Calculated properties

* VRuCoNi (Pmmm): LDA net spin moment 0.1 μ_B/atom
* Fe$_2$Pd$_2$Ni$_5$ (C2/m), (010) in-plane biaxial strain of +1.5%: EAM (force field) total energy per atom referenced to zero strain 1.778 meV atom⁻¹, avg. in-plane stress (+ = tension) 1.450 GPa
* SnMoS$_2$Se$_2$ (P$\bar{3}$m1): rev-vdW-DF2 near-Fermi-level density of states (DOS, window half-width ≈ 0.2 eV) 0.281 states/eV per atom
* Rb3NaAu2Bi2 (Pm): GGA-PBEsol calculated band-gap energy 0.6 eV
* CaLa2Zn6 (P6/mmm): optB88-vdW V/N 22 Å^3/atom
* MoZn6 (Fm-3m): r²SCAN V/N 16 Å^3/atom
* dithallium oxide (R$\bar{3}$m), uniaxially strained by -0.75% along [11$\bar{2}$0]: r2SCAN+D3(BJ) total energy per atom referenced to zero strain 0.228 meV atom⁻¹, σ (uniaxial, tension positive) -0.345 GPa
* ordered TaS$_4$I$_{0.5}$Cl$_{0.5}$ (C2): rev-vdW-DF2 V/N 24 Å^3/atom
* RbRhS$_2$ (R$\bar{3}$m): GGA-PBEsol V/N 20 Å^3/atom
* ScSb$_3$Se$_4$Te$_2$ (Cm): r2SCAN+D3(BJ) harmonic average of the effective mass of holes over crystal directions 0.337 m₀
* SmIr3B (Pm-3m), -1.5% biaxial strain in the (001) plane: PET-OMat-S (machine-learned potential) V/N 15 Å^3/atom
* VSnO4 (Pmn21): GGA-PBEsol net spin moment 0.2 μ_B/atom
* ordered MgW$_{0.5}$Mo$_{0.5}$N$_2$ (P$\bar{6}$m2): SevenNet-0 (machine-learned potential) lowest q = 0 optical phonon frequency ν$_{opt}$ (minus sign if imaginary) 56.46 cm-1
* Mn2Ag2AsS6 (C2/c): r²SCAN near-Fermi-level density of states (DOS, window half-width ≈ 0.4 eV) 0.319 states/eV per atom, spin polarization ratio near the Fermi energy 93.01 %
* Ga5Al3Te3Se5 (P3m1), at 1 GPa: LDA (remark: doubtful: the gap is so narrow that the bands may be inverted) harmonic average of the effective mass of holes over crystal directions 0.201 m₀
* Ru$_8$Ni (I4/mmm): PET-OMat-S (machine-learned potential) (remark: without LO-TO splitting) highest optical phonon frequency at Γ 237 cm-1
* C$_{12}$H$_{16}$HgN$_2$S$_8$ (C2/m): HSE06+D3(BJ) (remark: doubtful: it includes the strain energy of another functional's geometry) enthalpy of formation 0.0 eV per atom
* ZrSi$_3$CGe$_3$ (P3m1): GGA-PBEsol V/N 20 Å^3/atom
* BaPbSnO4 (Cmc21): GGA-PBEsol enthalpy of formation -1.9 eV per atom
* Pd$_4$Te$_3$SeCl$_8$ (Cm): rev-vdW-DF2 enthalpy of formation -0.6 eV per atom
* La$_2$YCu$_3$O$_6$ (C2/m), (001) in-plane biaxial strain of +3%: GGA-PBEsol (remark: doubtful) effective mass of electrons 0.72 m₀
* LuSiO (R$\bar{3}$m), +3.38% [11$\bar{2}$0]/[1$\bar{1}$00] shear strain: B3LYP calculated E$_g$^dir 2.129 eV, total energy per atom referenced to zero strain 4.178 meV atom⁻¹, tangential stress 2.357 GPa
* Ti$_6$CrWFe$_4$ (I4/mmm): GGA-PBEsol near-Fermi-level density of states (DOS, window half-width ≈ 0.4 eV) 0.768 states/eV per atom
* CaMgGe (P-62m), +2.4% uniaxial strain along [0001], other dimensions held: r²SCAN mean nearest-neighbor separation 2.900 Å, d$_{min}$(Mg–first shell) 2.777 Å, longest Mg–neighbour distance in the first coordination sphere 3.537 Å